Computed values

Q: What does PBEsol give for LaYTe2N6 (space group Amm2)?
A: The computed electronic band gap is 0.00 eV.

Q: What does HSE06 give for Mg7Se6Te (space group No. 160)?
A: The volume per atom is 27.4 Å³/atom.